Calculated properties

| Formula | Symmetry | Method | Static ε_r |
|---|---|---|---|
| BiAgNa2 | Cmcm | r²SCAN+rVV10 | 18 |